| Compound | Space group | Method | Result |
|---|---|---|---|
| K2Hg2(SO3)Cl4 | P21/m | r2SCAN shifted to the HSE06 gap | refractive index in the long-wavelength limit 1.84; high-frequency dielectric constant 3.38; optical constant n at 589 nm 1.89; long-wavelength refractive-index anisotropy 0.205; birefringence value (Δn) at λ = 589 nm 0.245; reciprocal dispersive power 21 |
| C30H30O4 | P-1 | r2SCAN+rVV10 shifted to the HSE06 gap | refractive index in the long-wavelength limit 1.93; high-frequency dielectric constant 3.74; long-wavelength refractive-index anisotropy 0.375; birefringence value (Δn) at λ = 589 nm 1.708; direct absorption edge (α = 1 μm⁻¹) 1.80 eV; theoretical offset of the absorption onset above the band gap 0.05 eV |